DFT results

| compound | symmetry | system | method | remark | result |
|---|---|---|---|---|---|
| trigonal Mn3Cd2ZnTe6 | P312 | - | r2SCAN | not the ground state | near-Fermi-level density of states (DOS, window half-width ≈ 0.4 eV) 0.168 states/eV per atom; spin polarization ratio near the Fermi energy 37.51 %; largest local spin magnetic moment μ_spin 4.441 μB |
| orthorhombic W3Ta2Ge2Si8 | Fmm2 | Ga(Ge) center, 16.7% Ga | r2SCAN+rVV10 | - | near-Fermi-level density of states (DOS, window half-width ≈ 0.4 eV) 0.239 states/eV per atom |